Simulation summary

Task: estimate the r2SCAN ΔSCF result for a Ga atom (with a share of the trapped electrons; neighbours O at 1.87, 1.89 and 1.94 Å; nearest metal Ga at 2.67 Å; 1.43 Å from the defect) at an O vacancy (charge 0; the missing O was bonded to 2 Ga and 1 Zn; nearest metals Ga at 1.4 Å, Ga at 1.7 Å, Zn at 2.1 Å, Ga at 3.5 Å and Ga at 3.8 Å) in non-crystalline Ga-Zn oxide of metal composition Ga:Zn = 2:1 (remark: not checked against measurements; a learned potential made the glass).
Answer: ΔEB(Ga 2p) with respect to the pristine-film Ga average -0.32 eV

Q: What does HSE06-D3//r2SCAN+rVV10 give for H2O2 adsorption on clean Ia-3 Y2O3(111) (associative (non-dissociative) adsorption at 0.52 nm⁻²) (remark: at best metastable, as a reacted form is lower in r2SCAN+rVV10)?
A: The E_ads (negative for stable adsorption) is -1.34 eV.

Task: estimate the DD-PBE0 on HSE06 geometries result for Ga on As's site next to S on As's site in zinc-blende GaAs (space group F-43m) (charge 0, spin 1/2, about C1 symmetry, nucleus: Ga with 1 Ga at 2.37 Å and 3 As at 2.46 to 2.47 Å, 2.37 Å from the atom with the most spin) (remark: sensitive to the k-mesh; rough, as it's sensitive to the k-mesh; the isotropic part lacks core polarization).
Answer: Fermi contact term for ⁶⁹Ga -50.6 MHz and b(⁶⁹Ga) (axial hf term, A∥ = a + 2b) 0.24 MHz

Task: estimate the HSE result for an O vacancy near the interface of HfO2/SiO2 on Si0.75Ge0.25(001) strained to Si (2.8 Å into the amorphous SiO2 from interface 1, the upper (001) face of Si0.75Ge0.25 against SiO2) (remark: one site in one model; shallow levels aren't counted).
Answer: thermodynamically stable charge state for all Fermi levels in the Si0.75Ge0.25 gap 0.00 e

Task: estimate the HISS result for F on O's site in amorphous In-Ga-Zn oxide (In:Ga:Zn = 4:2:3) (at an O site originally bonded to Zn at 2.08 Å, In at 2.11 Å, In at 2.18 Å, In at 2.21 Å) (remark: a learned potential made the glass; not checked against measurements; one site in one model).
Answer: Fermi level, counted upwards from the conduction band minimum, at which the ion takes two electrons and parts into a neutral O vacancy and a distant ion (charge +1) 0.41 eV

Task: estimate the HSE result for O-deficient site (V_O) with 2 F added, close to the a-La2O3/a-SiO2 interface (within non-crystalline La2O3, 1.8 Å from interface no. 1) (remark: one site in one model; shallow levels aren't counted; includes a wider rearrangement of the stack).
Answer: most stable defect charge state with the Fermi energy at the amorphous La2O3 valence-band edge 2 e and most stable charge state when EF lies at the CBM of a-La2O3 0.00 e

Task: estimate the transition-state theory on RPBE with PBEsol's prefactor result for an aluminum adatom on vanadium (110) (remark: the same calculation in r2SCAN+rVV10 missed its lab check on barriers; the slab's magnetism may be an artefact).
Answer: k_hop per path along the easiest direction (T = 25 °C) 8.9e+10 s⁻¹

Q: What does HSE06-D3(BJ)//r2SCAN+rVV10 give for the ligand transfer F* + SiCl(CH3)3 → Cl* + SiF(CH3)3, which hands Cl to a top Li atom (originally bonded to 5 F) on LiF(100) surface (in-plane supercell area: 1.18 nm2) (remark: not checked against measurements; the product has a lower form)?
A: The overall reaction energy, separated reactants to separated products is 1.47 eV and the ΔE_des of the gaseous product is 1.30 eV.

Task: estimate the B3LYP-D4/C-PCM with no outer waters result for the neutral complex [Ga(C2H3O2)3(H2O)3] in water (octahedral, singlet, ligand bound by 3 carboxyl O; ligand, in any protonation state: acetate).
Answer: d(O–H) of the most positively charged hydrogen 0.972 angstrom, zero-point energy 600.4 kJ mol⁻¹ and Ga coordination number 6

Q: What does r²SCAN give for a freestanding 1.18 nm thick membrane with (111) surface orientation, made of Mo (molybdenum) (space group Im-3m, No. 229) (13 atomic planes, ordered array of 5.8 H adatoms per nm² on the upper surface)?
A: The relaxed d_1,2 (top layer = 1) is 0.740 angstrom, the relaxed d_2,3 (top layer = 1) is 0.856 angstrom and the relaxed d_3,4 (top layer = 1) is 0.887 angstrom.

Q: What does r2SCAN+rVV10 give for the reaction C2H4(g) → C2H4* (addition to dangling bonds; one C atom bonds to each site) at the two atoms of one dimer (bare C and bare C) on otherwise H-covered diamond(001)-2×1 (1.01 nm² cell)?
A: The final-state C–C bond length for the shorter of the two newly formed bonds is 1.55 angstrom and the length of the longer of the two new C–C bonds in the product is 1.55 angstrom.

Task: estimate the r2SCAN ΔSCF on r2SCAN+rVV10 geometries result for an N atom (bonded to 2 C and W, and to Ir of the surface; one of 2 alike) of intact adsorbed W(NtBu)2(NMe2)2 on clean Ir(111) surface (surface coverage 0.63 nm⁻²) (remark: not checked against measurements).
Answer: core-level N 1s binding-energy shift (relative to N bonded to 2 C and W in gaseous W(NtBu)2(NMe2)2, after adding the adsorbate-free surface's work function) 0.53 eV, initial-state part of the N 1s shift (relative to N bonded to 2 C and W in gaseous W(NtBu)2(NMe2)2, after adding the adsorbate-free surface's work function) 2.72 eV and final-state (screening) part of the N 1s shift (relative to N bonded to 2 C and W in gaseous W(NtBu)2(NMe2)2, after adding the adsorbate-free surface's work function) -2.19 eV

Q: What does a mean-field microkinetic model on RPBE//rev-vdW-DF2 (worse than guessing on published processes) give for thermal ALD of Ti5Si3 on Si/Ti-terminated Ti5Si3(0001) from TiI4, then SiH2Cl2 (doses: 10 Pa for 2 s then 100 Pa for 10 s, with 5 s purges) (remark: this model missed its lab check; some by-products' volatility is assumed; etching; that may be false, as this functional puts deposition too far uphill; the amount may depend on the film's assumed reach)?
A: The net Si atom uptake per ALD cycle at 300 °C is -5.6 atoms/nm², the net Ti atom uptake per ALD cycle at 300 °C is -9.4 atoms/nm², the net Si atom uptake per ALD cycle at 400 °C is -5.6 atoms/nm² and the net Ti atom uptake per ALD cycle at 400 °C is -9.4 atoms/nm².

Task: estimate the transition-state theory with Eckart tunneling on PBE0-D3(BJ)//ωB97X-D3(BJ) result for the gas-phase reaction (MeCp)Rh(1,3-chd) + PH3 → Rh(PH2)(1,3-chd) + MeCpH (MeCpH: 1-methylcyclopentadiene, chd: 1,3-cyclohexadiene) (remark: the same calculation in ωB97M-V missed its lab check on rates).
Answer: log₁₀ of the rate coefficient in cm³ molecule⁻¹ s⁻¹ at 100 °C in the high-pressure limit -29.8, log₁₀ of the rate coefficient in cm³ molecule⁻¹ s⁻¹ at 200 °C in the high-pressure limit -25.2, log₁₀ of the rate coefficient in cm³ molecule⁻¹ s⁻¹ at 300 °C in the high-pressure limit -22.9 and log₁₀ of the rate coefficient in cm³ molecule⁻¹ s⁻¹ at 400 °C in the high-pressure limit -21.5

Q: What does ωB97M-V/C-PCM//B3LYP-D4 with no outer waters give for the formation of [Ge(C6H4O2)2(OH)(H2O)]⁻ and H2O from [Ge(C6H4O2)(OH)3]⁻ and C6H6O2 in aqueous media (ligand, in any protonation state: catecholate) (remark: not checked against measurements, and ωB97M-V/SMD's mean absolute error on binding constants is 9.3 log units)?
A: The log K at 25 °C is 1.5.

Task: estimate the r2SCAN on r2SCAN+rVV10 geometries result for a free-standing rutile (P42/mnm) TiO2(110) slab with 6 cation layers (dopants in the second cation layer: 2 Lu for Ti and 1 O vacancy in a bare 2×1 cell of 38 Å²) (remark: not checked against measurements).
Answer: solution energy (taking up bixbyite Lu2O3 and giving off rutile TiO2) 0.739 eV per Lu and ΔE_vac(doped) − ΔE_vac(undoped) with ΔE_vac taken as dopant-side face minus far face 0.27 eV

Q: What does HSE give for a •N≡Al3 dangling bond with an added F, near the interface of Al2O3 on Al0.25Ga0.75N(0001) (N-face Al0.25Ga0.75N(000-1)/Al2O3, interface no. 2, 1.3 Å on the Al0.25Ga0.75N side) (remark: one site in one model; the passivant doesn't stay bonded at the defect; the defect moves or rebonds away from this site; this method missed its lab check)?
A: The isotropic part of the 14N hyperfine tensor at the atom with the largest spin, charge state -1 is 25.8 MHz.

Task: estimate the HISS result for a Ga vacancy near the interface of HfO2 on GaN(0001) (0.9 Å into the GaN from interface 1, the Ga face, (0001), of GaN against HfO2, at a site bonded to 3 N + 1 O) (remark: one site in one model; includes a wider rearrangement of the stack; the same calculation in HSE06 missed its lab check).
Answer: effective correlation energy U_eff at charge state -1 0.44 eV

Task: estimate the PBEsol on rescaled r2SCAN geometries result for Cl migration by the interstitial mechanism in Ni2Si (space group Pnma) (remark: not checked against measurements; the small cell strains the interstitial, raising its energy; the small cell strains the saddle, raising its energy; an unconverged hop may be higher).
Answer: migration barrier for 3D diffusion without ZPE correction 0.79 eV and 3D diffusion barrier with r2SCAN zero-point correction 0.78 eV

Q: What does HSE give for an Al atom (bonded to 4 O at 1.75 to 1.84 Å; 1.9 Å from the defect's centre; 0.9 Å into the amorphous Al2O3 from the interface) at an O vacancy (charge 0; 0.1 Å into the amorphous Al2O3 from the interface) in a stack of amorphous Al2O3 on cubic bixbyite In2O3(001) (remark: one small model of the interface; includes a wider rearrangement of the stack)?
A: The ground-state Al partial charge from intrinsic atomic orbitals is 1.33 e.

Task: estimate the rev-vdW-DF2 on r2SCAN+rVV10 geometries result for single Sr atom on freestanding pristine monolayer 1H-MoS2 (remark: not checked against measurements; assumes that the spin changes freely).
Answer: barrier to cross the sheet from its most stable binding site 7.56 eV

Task: estimate the harmonic transition-state theory on RPBE//rev-vdW-DF2 result for the MoCl4* → MoCl3* + Cl* step on Si-terminated Mo3Si(110) at a CH3 precoverage of 7.4 nm⁻² (periodic surface cell of 1.35 square nanometres) (remark: the layer has a lower arrangement that the search missed; the layer rearranges into a higher form than its reference, and a lower one may exist; may be too fast, as any rise to the separated fragments isn't counted).
Answer: log10 of the reactive uptake coefficient at 300 °C, excluding site blocking by the layer -43.2

Q: What does r2SCAN+rVV10 on rev-vdW-DF2 geometries give for an ordered monolayer of C6H6O (R-OH → RO* + ½ H2, R = phenyl) on bare Ta(110) (3.72 molecules per nm², 2 per cell) (remark: not checked against measurements; a ring has leant over, and binds through its carbons)?
A: The grafting energy per molecule from the vapour onto the ungrafted surface (favourable when negative) is -3.22 eV.

Q: What does r²SCAN give for an O atom (bonded to 2 In and 1 Ga; 3.08 Å from the defect) at an O vacancy (charge +2; the missing O was bonded to 1 In and 2 Ga; nearest metals Ga at 1.9 Å, In at 2.2 Å, Ga at 2.3 Å, Ga at 3.2 Å and Ga at 3.3 Å) in non-crystalline In-Ga oxide of metal composition In:Ga = 1:5 (remark: not checked against measurements; a learned potential made the glass; without the cell's charged background, about 0.2 eV higher per unit of positive charge; with the core hole its sign may differ)?
A: The initial-state contribution to the O 1s binding energy shift from the average over O atoms in the defect-free film is -0.29 eV and the initial-state O 1s core-level binding energy shift relative to the same atom in the defect-free structure is -0.25 eV.